Calculated properties

We ran revPBE on orthorhombic Pb2TiZrO6 (Amm2, orthorhombic) (remark: doubtful: it includes the strain energy of another functional's geometry) and found that its formation energy per atom is -2.3 eV atom⁻¹.
When cubic CsPbBr3 (Pm-3m, cubic) is calculated with DFT-PBEsol, the formation energy per atom is -1.4 eV atom⁻¹.